Q: What does RS-DDH give for H₂InCl₅ (P1, triclinic)?
A: The calculated electronic band gap is 6.98 eV.

Q: What does GW (G0W0@r2SCAN) give for 4H-ZnS (+1% isotropic strain within the (11-20) plane)?
A: The onset of the high-absorption region (α ≥ 10/μm) is 4.727 eV, the R(589 nm) is 16.11 %, the optical constant n at 589 nm is 2.341, the Im(ñ) at 589 nm is 0.000, the optical constant n at 193 nm is 3.073 and the Im(ñ) at 193 nm is 1.251.
Experimentally, unstrained ZnS (phase not stated) has a refractive index of 2.368 (single crystal, at 589.3 nm, 300 K).